[DFT (PBEsol)] InAlSe2 (space group P4/mmm, tetragonal): volume per atom = 22 Å3/atom
[DFT (PBEsol)] Mn5Fe (space group Cmmm, orthorhombic) (remark: doubtful): Poisson's ratio from the Hill-averaged bulk and shear moduli = 0.237, isotropic aggregate V_P = 6.543 km s⁻¹, aggregate shear-wave velocity V_S = 3.840 km s⁻¹, θ_D from elastic constants = 577.4 K
[DFT (LDA)] MnIr2Zn (space group Fm-3m, cubic) (remark: not the ground state): D(E) averaged from about 0.2 eV below to about 0.2 eV above E_F = 0.666 states/eV per atom, avg. Fermi velocity v_F = 2.744 10⁵ m/s, DOS spin polarization near E_F = 89.36 %, maximum spin magnetic moment on a single atom = 2.798 μ_B
[AM05] PbAl2SnO6 (space group P4/mmm), on the lattice of BaAl2SnO6: D(E) averaged from about 0.2 eV below to about 0.2 eV above E_F = 0.270 states/eV per atom
[DFT (r2SCAN)] manganese sesquioxide (space group R-3, rhombohedral) (remark: doubtful: it includes the strain energy of another functional's geometry): ΔE_f = -1.8 eV per atom [measured: Mn2O3 (cubic, Ia-3): formation enthalpy -971.1 kJ/mol (293 K)]
[optB86b-vdW] VMn2Al5 (space group I4/mmm): magnetic moment per atom = 0.5 Bohr magnetons per atom
[MACE-MPA-0 (machine-learned potential)] Fe2CrCSn (space group P4/mmm, tetragonal), +2% biaxial strain in the (001) plane, other dimensions held: E_strained − E_unstrained = 11.72 meV atom⁻¹, half-trace of the in-plane stress tensor (compression negative) = 7.396 GPa
[DFT (PBEsol)] K3BrI2 (space group Imm2, orthorhombic): conduction-band effective mass = 0.46 m_0
[MEAM (force field)] PdNi2 (space group P-3m1, trigonal), +1.5% biaxial strain in the (0001) plane: volume per atom = 13 Å3/atom
[DFT (PBEsol)] K2CdSi (space group Cmcm, orthorhombic): volume per atom = 32 Å3/atom
[DFT (r2SCAN)] In7PAs4Sb2 (space group R3m), +3% biaxial strain in the (10-10) plane: a = 4.353 Å, lattice constant c = 77.66 Å, ρ_calc = 5.255 g/cm³, mean nearest-neighbour distance = 2.690 Å, minimum first-shell distance around In = 2.612 Å, longest In bond length in the first coordination shell = 2.905 Å
[DFT (r2SCAN)] Ti4CrS4 (space group I4/m, tetragonal), on the lattice of V4CrS4: theoretical band gap = 0.0 eV
[optPBE-vdW] infinite-layer LaNiO2, +0.8% uniaxial strain along [001]: D(E) averaged from about 0.2 eV below to about 0.2 eV above E_F = 0.321 states/eV per atom, avg. Fermi velocity v_F = 4.635 10⁵ m/s, DOS spin polarization near E_F = -13.25 %, maximum spin magnetic moment on a single atom = 0.145 μ_B
[SevenNet-l3i5 (machine-learned potential)] TiIr (space group P4/mmm): ΔE_f = -0.9 eV per atom
[DFT (r2SCAN)] PdCoO2 delafossite: volume per atom = 10 Å3/atom
[DFT (r2SCAN)] Ba2FeCu3Ga10 (space group Cm, monoclinic), at 5 GPa: volume per atom = 17 Å3/atom
[r2SCAN+D3(BJ)] ZrPt2S3Se3 (space group P3m1, trigonal): single-crystal elastic constant C33 = 32.80 GPa, single-crystal elastic constant C44 = 20.72 GPa, Poisson's ratio from the Hill-averaged bulk and shear moduli = 0.211
[HSE06+D3(BJ)] CH3SiNO (space group Pnma, orthorhombic) (remark: doubtful: it includes the strain energy of another functional's geometry): ΔE_f = -0.3 eV per atom
[EAM (force field)] PdAu6Al (space group P4/mmm, tetragonal): volume per atom = 17 Å3/atom
[vdW-DF] Zn3SSeTe (space group Imm2, orthorhombic), -3% uniaxial strain along [010]: theoretical direct band gap = 1.201 eV
[DFT (r2SCAN)] MgSn3S2Se2 (space group R-3m, rhombohedral): volume per atom = 24 Å3/atom
[r2SCAN+D3(BJ)] vanadium ditelluride (space group R3m, rhombohedral), at 0.5 GPa: magnetic moment per atom = 0.3 Bohr magnetons per atom
[DFT (PBEsol)] Mg2ZrHfN4 (space group P2/m, monoclinic): volume per atom = 11 Å3/atom
[DFT (PBEsol)] TmNiGe (space group P6_3/mmc, hexagonal): volume per atom = 17 Å3/atom